With r2SCAN+rVV10, we obtain for Cs3FeSe3 (space group Cmce) an average Bader charge of Cs of 0.77 e, an average Bader charge of Fe of 1.03 e and an average Bader charge of Se of -1.12 e.